Calculations on Ba2MgAg3Ga4 in P-4m2 with r²SCAN yield a closest Ag–Ga contact distance of 2.70 angstrom, a closest Mg–Ga contact distance of 2.75 angstrom and a closest Ba–Ag contact distance of 3.55 angstrom.
Calculations on hexagonal LaRh<sub>3</sub> in P6<sub>3</sub>/mmc with r²SCAN yield a distance between nearest rhodium atoms of 2.64 angstrom and a closest La–Rh contact distance of 3.06 angstrom.
Calculations on triclinic CoFe<sub>2</sub>V<sub>3</sub>(PO<sub>4</sub>)<sub>6</sub> in P1 with r2SCAN+U yield a closest P–O contact distance of 1.48 angstrom, a closest V–O contact distance of 1.84 angstrom, a closest Co–O contact distance of 1.97 angstrom and a closest Fe–O contact distance of 2.08 angstrom.
With r²SCAN, we obtain for tetragonal Ti<sub>5</sub>VPt<sub>2</sub> in P-4m2 a distance between nearest titanium atoms of 2.48 angstrom, a closest Ti–V contact distance of 2.50 angstrom and a closest Ti–Pt contact distance of 2.78 angstrom.
With r²SCAN, we obtain for monoclinic K<sub>3</sub>Eu(AsO<sub>4</sub>)<sub>2</sub> in P2<sub>1</sub>/m a closest As–O contact distance of 1.67 angstrom, a closest Eu–O contact distance of 2.30 angstrom and a closest K–O contact distance of 2.56 angstrom.
Calculations on trigonal RbMn<sub>2</sub>PuI<sub>8</sub> in P-3 with r2SCAN+U yield a closest Mn–I contact distance of 2.64 angstrom, a closest Pu–I contact distance of 3.12 angstrom and a closest Rb–I contact distance of 4.34 angstrom.
With r2SCAN+rVV10, we obtain for orthorhombic Ac<sub>2</sub>NBr<sub>3</sub> in Ibam a closest Ac–N contact distance of 2.46 angstrom and a closest Ac–Br contact distance of 3.14 angstrom.
With r²SCAN, we obtain for CsSF5 in P21/m a closest S–F contact distance of 1.61 angstrom and a closest Cs–F contact distance of 3.12 angstrom.
Calculations on GaAlSe2 in C2/c with r2SCAN+rVV10 yield a closest Al–Se contact distance of 2.37 angstrom and a closest Ga–Se contact distance of 2.92 angstrom.
Calculations on monoclinic Ba<sub>3</sub>U<sub>2</sub>O<sub>7</sub> in C2 with r2SCAN+U yield a closest U–O contact distance of 2.23 angstrom and a closest Ba–O contact distance of 2.52 angstrom.
With r²SCAN, we obtain for tetragonal Fe<sub>2</sub>TiSn in P4/mmm a closest Fe–Sn contact distance of 2.78 angstrom and a closest Fe–Ti contact distance of 2.78 angstrom.
With r2SCAN+rVV10, we obtain for monoclinic KSb<sub>2</sub> in C2/m a distance between nearest antimony atoms of 2.87 angstrom and a closest K–Sb contact distance of 3.56 angstrom.